bare Mo(110), inhibitor layer of CF3C2H4SH (bound by CF3C2H4SH → C3H4SF3* + ½ H2), 1.54 nm² cell by rev-vdW-DF2//r2SCAN+rVV10 (remark: r2SCAN+rVV10 missed its lab check on layers' densities and losses; its electronic state is in doubt) => reaction energy per added molecule (from 0 to 0.7 per nm²) -2.61 eV, reaction energy per added molecule (from 0.7 to 1.3 per nm²) -2.71 eV, reaction energy per added molecule (from 1.3 to 2 per nm²) -2.66 eV, reaction energy per added molecule (from 2 to 2.6 per nm²) -2.65 eV, reaction energy per added molecule (from 2.6 to 3.3 per nm²) -2.62 eV, reaction energy per added molecule (from 3.3 to 3.9 per nm²) -2.64 eV
non-crystalline Ga<sub>2</sub>O<sub>3</sub>, O atom (bonded to 2 Ga; to 3 Ga without the defect; 3.13 Å from the defect) at an O vacancy (charge 0; the missing O was bonded to 3 Ga; nearest metals Ga at 1.6 Å, Ga at 1.6 Å, Ga at 1.9 Å, Ga at 3.4 Å and Ga at 3.5 Å) by DFT (r2SCAN) (remark: not checked against measurements; a learned potential made the glass; with the core hole its sign may differ) => initial-state O 1s binding-energy shift (relative to its element's mean in the defect-free film) -0.67 eV, initial-state O 1s binding-energy shift (relative to the same atom without the defect) -0.34 eV
non-crystalline In–Ga–Zn oxide with [In]:[Ga]:[Zn] = 3:1:2, O atom (bonded to 4 In at 2.14 to 2.31 Å), defect-free, quenched sample 1 by DFT (r2SCAN) (remark: such values missed their lab check; a learned potential made the glass; the sign means little, as η is near 1) => quadrupole coupling C_Q of ¹⁷O 2.37 MHz, field-gradient asymmetry η 0.98
amorphous SiO<sub>2</sub> surface bearing 4.1 OH groups per nm², methoxo(methyl)bis(methylcyclopentadienyl)hafnium adsorbed on a full inhibitor layer of bis(dimethylamino)dimethylsilane (bound by SiMe2(NMe2)2 + H* → SiC4H12N* + C2H7N; 2.1 per nm²), less one molecule per cell,, 1.45 nm² cell by transition-state theory on r2SCAN+rVV10 (remark: not checked against measurements; one patch of a glass that a learned potential made; the reference layer relaxed to a lower form; the slab has a lower form; with estimated vibrations) => Arrhenius activation energy of molecular desorption (250 °C) 0.82 eV, log10 of the prefactor of molecular desorption in s⁻¹ (250 °C) 18.8, log10 of the rate constant of molecular desorption in s⁻¹ (150 °C) 9.0, log10 of the rate constant of molecular desorption in s⁻¹ (250 °C) 10.9, log10 of the rate constant of molecular desorption in s⁻¹ (350 °C) 12.1